DFT results

- MoPt4Rh3 (space group I4/mmm): LAK near-Fermi-level density of states (DOS, window half-width ≈ 0.2 eV) 1.238 states/eV per atom
- AgAu2Ba4Bi (space group R-3m), on the lattice of Ca4AgAu2Bi: r²SCAN nearest-neighbor distance averaged over all atoms 3.151 Å, average of the 14 shortest interatomic distances from the Ba site 3.485 Å